DFT results

| Crystal | Case | Functional | Remark | Quadrupole coupling C_Q of ¹⁷O [MHz] | Field-gradient asymmetry η |
|---|---|---|---|---|---|
| InGaZnO$_4$ quenched into the amorphous state at 270 K ps⁻¹ | O atom (bonded to 3 In and 1 Ga; 3.56 Å from the defect) at an O vacancy (charge +2; the missing O was bonded to 1 In, 1 Ga and 2 Zn; nearest metals In at 2.4 Å, Zn at 2.4 Å, Ga at 2.6 Å, Zn at 3.0 Å and Zn at 3.2 Å) | DFT (r2SCAN) | such values missed their lab check; a learned potential made the glass | -2.36 | 0.58 |